First-principles data

Compound  Symmetry  Case  Method  Result
Lu3Pd6AgAu2  C2/m, #12  -  DFT-r2SCAN  DOS within ~0.4 eV of E_F 0.238 states/eV per atom; largest normal-mode wavenumber at the simulation cell's Brillouin-zone center 173.5 cm⁻¹; mixing energy relative to LuPd2Ag and LuPd2Au in the P4/mmm structure -0.928 meV per atom
TiSn3S6Te2  P3m1, #156  under uniaxial strain of -1.5% in the [11-20] direction  r2SCAN+SOC  DOS within ~0.4 eV of E_F 0.254 states/eV per atom
HfZr3Ti2N6  P-3m1, #164  -  DFT (LDA)  DOS within ~0.4 eV of E_F 0.369 states/eV per atom
BaSrPtI  P21/m  -  HSE12  DOS within ~0.4 eV of E_F 0.327 states/eV per atom; largest normal-mode wavenumber at the simulation cell's Brillouin-zone center 133.4 cm⁻¹
Sc6In3PN2  C2/m, #12  -  optB86b-vdW  DOS within ~0.4 eV of E_F 0.470 states/eV per atom
YZrSb  I4/mmm  -  GAM  DOS within ~0.4 eV of E_F 0.937 states/eV per atom
La2Ru4Si3GeN2  Amm2  -  DFT (LDA)  DOS within ~0.4 eV of E_F 0.407 states/eV per atom
Nb5Mn  P4/mmm, #123  -  MS0  DOS within ~0.4 eV of E_F 0.951 states/eV per atom